Simulation summary

HSE06 predicts that the Zr-Fe-Rh-Ga compound ZrFeRhGa (F-43m, No. 216) (at a pressure of 3 GPa) has a calculated VBM–CBM gap of 0.87 eV.
LDA gives the In-Hf-Ir compound InHfIr<sub>2</sub> (I4/mmm, No. 139) a calculated VBM–CBM gap of 0.00 eV.
HISS predicts that Ba<sub>2</sub>Ga<sub>3</sub>Si (barium gallium silicide) (P6/mmm, No. 191) has a calculated VBM–CBM gap of 0.00 eV.
HSE06 gives the Li-Ti-Rh-Pb compound LiTiRhPb (F-43m, No. 216) (at a pressure of 5 GPa) a calculated VBM–CBM gap of 1.58 eV.
WC gives CrAu3 (Pm-3m) (remark: not the ground state) a calculated VBM–CBM gap of 0.00 eV.
HSE06 predicts that Mg<sub>5</sub>OSe<sub>4</sub> (Immm, No. 71) has a calculated VBM–CBM gap of 2.26 eV.
HSE06 gives AgSrPO<sub>4</sub> (I-4, No. 82) (fixed CaAgPO<sub>4</sub> cell) a calculated VBM–CBM gap of 4.00 eV.
HISS predicts that Zr<sub>2</sub>TaNbGe<sub>2</sub> (zirconium tantalum niobium germanide) (Immm, No. 71) ((001) in-plane biaxial strain of -3%) has a calculated VBM–CBM gap of 0.00 eV.
HSE06 gives BaAl<sub>2</sub>SnO<sub>6</sub> (barium aluminum tin oxide) (R-3, No. 148) a calculated VBM–CBM gap of 5.24 eV.
HSE06 gives BaZrP2O8 (C2/m) (on the lattice of BaGeP2O8) a calculated VBM–CBM gap of 6.27 eV.
HSE06 predicts that the V-Cr-Ni compound VCrNi<sub>8</sub> (P4/m, No. 83) ((001) in-plane biaxial strain of +2.4%) has a calculated VBM–CBM gap of 0.00 eV.
DD-RSH-CAM predicts that Rb<sub>2</sub>GeSeTe (P2<sub>1</sub>/m, No. 11) has a calculated VBM–CBM gap of 1.82 eV.
LDA gives MgAl<sub>2</sub>SnO<sub>6</sub> (magnesium aluminum tin oxide) (R3, No. 146) ((0001) in-plane biaxial strain of +1.5%) a calculated VBM–CBM gap of 3.15 eV.
HSE12s predicts that HfZrZnN (hafnium zirconium zinc nitride) (C2/m, No. 12) has a calculated VBM–CBM gap of 0.00 eV.
GGA-PBEsol gives SnGe<sub>4</sub>Se<sub>4</sub>Te (R3m, No. 160) ((0001) in-plane biaxial strain of +0.75%) a calculated VBM–CBM gap of 0.26 eV.
HSEsol predicts that PbB2ZrS3O3 (P1) has a calculated VBM–CBM gap of 3.23 eV.